DFT results

| Formula | Symmetry | Functional | Formation enthalpy [eV atom⁻¹] |
|---|---|---|---|
| ReTcTeTi | No. 129 | r2SCAN meta-GGA | -0.02 |
| Zn5Ga4Al | P4/mmm | r2SCAN meta-GGA | 0.09 |
| Co2AlGe2 | P-3m1 | r2SCAN meta-GGA | -0.18 |
| Zr5Pt3 | P63/mcm | r2SCAN meta-GGA | -0.90 |
| GeMnSr8 | No. 194 | r2SCAN meta-GGA | -0.16 |
| Ag5Ca | No. 191 | r2SCAN meta-GGA | -0.15 |
| C2F21Hf6N4Rb | No. 12 | r²SCANh | -3.33 |
| LaZnSnAs | I4/mmm | r²SCAN+rVV10 | -0.76 |